| crystal | symmetry | system | measured | theory | remark | E_surf [J/m^2] |
|---|---|---|---|---|---|---|
| TiO₂ | #180 | (11-20)-oriented surface, 12.4 Å film | TiO2 (rutile, P42/mnm): mean surface energy = 2.2 J/m² (anhydrous surface) | r2SCAN+D3(BJ)-ATM | doubtful: it includes the strain energy of another functional's geometry | 0.79 |
| fcc Ni | - | (001)-oriented surface, 5.3 Å film | Ni (Fm-3m): mean surface energy = 2.385 J/m² (high temperature, printed temperature unit doubtful) | vdW-DF-cx | doubtful: it includes the strain energy of another functional's geometry | 2.72 |
| Pd | #225 | (111)-oriented surface, 13.4 Å film | Pd (fcc, Fm-3m): mean surface energy = 2.1 J/m² | WC | doubtful: it includes the strain energy of another functional's geometry | 1.72 |
| Pt | Fm-3m | (110) surface, 4.2 Å film | Pt (Fm-3m): mean surface energy = 2.28 J/m² (solid at melting point) | r2SCAN+rVV10 | doubtful: it includes the strain energy of another functional's geometry | 2.60 |